amorphous In-Ga-Zn-O (In:Ga:Zn = 3:2:1), In atom (bonded to 5 O; to 6 O without the defect; 2.34 Å from the defect) at an O vacancy (charge +2; the missing O was bonded to 4 In; nearest metals In at 2.3 Å, In at 2.4 Å, In at 2.6 Å, In at 2.7 Å and Ga at 3.3 Å); HSE06 on r2SCAN geometries (remark: such values missed their lab check, which had only other elements; a learned potential made the glass; the structure isn't a minimum in HSE06); ¹¹⁵In C_Q 78 MHz
amorphous In-Ga-Zn-O (In:Ga:Zn = 3:1:1), In atom (bonded to 5 O; 3.46 Å from the defect) at interstitial H (charge +1; as a hydroxyl; nearest metals In at 2.6 Å, Ga at 2.7 Å, In at 2.7 Å, In at 2.8 Å and In at 2.8 Å); r2SCAN (remark: such values missed their lab check, which had only other elements; a learned potential made the glass); ¹¹⁵In C_Q -174 MHz; quadrupole asymmetry parameter η 0.86
amorphous indium zinc oxide with an atomic In:Zn ratio of 1:2, In atom (bonded to 5 O; 3.57 Å from the defect) at an O vacancy (charge +2; the missing O was bonded to 1 In and 3 Zn; nearest metals Zn at 2.3 Å, In at 2.4 Å, Zn at 2.8 Å, Zn at 2.9 Å and Zn at 3.0 Å); HSE06 on r2SCAN geometries (remark: such values missed their lab check, which had only other elements; a learned potential made the glass); ¹¹⁵In C_Q 255 MHz
amorphous indium zinc oxide with an atomic In:Zn ratio of 2:1, In atom (neighbours O at 2.05, 2.07, 2.09, 2.18 and 2.24 Å; nearest metal Zn at 2.90 Å; 2.28 Å from the defect) at an O vacancy (charge +2; the missing O was bonded to 4 In; nearest metals In at 2.1 Å, In at 2.3 Å, In at 2.5 Å, In at 2.6 Å and In at 3.3 Å); LAK on r2SCAN geometries (remark: such values missed their lab check, which had only other elements; a learned potential made the glass); ¹¹⁵In C_Q -218 MHz; quadrupole asymmetry parameter η 0.12
amorphous indium gallium oxide with an atomic In:Ga ratio of 3:1, In atom (bonded to 6 O; to 5 O without the defect; 3.61 Å from the defect) at interstitial H (charge -1; as H on metal; nearest metals Ga at 1.6 Å, In at 2.4 Å, In at 3.1 Å, In at 3.3 Å and Ga at 3.6 Å); LAK on r2SCAN geometries (remark: such values missed their lab check, which had only other elements; a learned potential made the glass; usually not the lowest form at this charge; includes a lasting rearrangement of the glass); ¹¹⁵In C_Q 213 MHz
amorphous In-Zn oxide (In:Zn = 5:1), In atom (bonded to 5 O; 3.64 Å from the defect) at an O vacancy holding one H (charge +1; as H on metal; the missing O was bonded to 3 In; nearest metals In at 1.9 Å, In at 2.0 Å, In at 2.1 Å, In at 3.6 Å and In at 3.7 Å); HSE06 on r2SCAN geometries (remark: such values missed their lab check, which had only other elements; a learned potential made the glass; the sign means little, as η is near 1); ¹¹⁵In C_Q 90 MHz
amorphous indium gallium oxide with an atomic In:Ga ratio of 2:1, In atom (bonded to 6 O and 1 H; to 6 O without the defect; 2.27 Å from the defect) at interstitial H (charge -1; as H on metal; nearest metals In at 1.8 Å, In at 2.3 Å, Ga at 2.5 Å, In at 3.2 Å and Ga at 3.5 Å); HSE06 on r2SCAN geometries (remark: such values missed their lab check, which had only other elements; a learned potential made the glass; usually not the lowest form at this charge); ¹¹⁵In C_Q 211 MHz
amorphous In-Ga-Zn-O (In:Ga:Zn = 4:1:1), In atom (bonded to 6 O at 2.07 to 2.49 Å), defect-free, quenched sample 7; HSE06 on r2SCAN geometries (remark: such values missed their lab check, which had only other elements; a learned potential made the glass); ¹¹⁵In C_Q 229 MHz